Calculated properties

Calculations on orthorhombic K2CdGe (Cmcm) (at 3 GPa) with DFT-r2SCAN (remark: doubtful: the gap is so narrow that the bands may be crossed or inverted) yield a calculated band gap of 0.12 eV. Calculations on monoclinic TiSnSSe3 (Cm) (-1% biaxial strain parallel to (100)) with r²SCAN+D3(BJ) yield a lattice constant a of 13.83 Å, a lattice constant b of 3.590 Å, a lattice constant c of 6.421 Å, a density of 5.102 g/cm³, a mean distance to the nearest neighbour of 2.545 Å and a shortest distance from Ti to its first shell of neighbours of 2.407 Å.